Simulation summary

According to revTPSS, ordered Ge$_{0.5}$Si$_{0.5}$NbSb (P$\bar{4}$m2, #115) has a calculated band-gap energy of 0.0 eV. According to optB88-vdW, InGeSb (P213) (remark: doubtful: it includes the strain energy of another functional's geometry) has an enthalpy of formation of 0.2 eV per atom.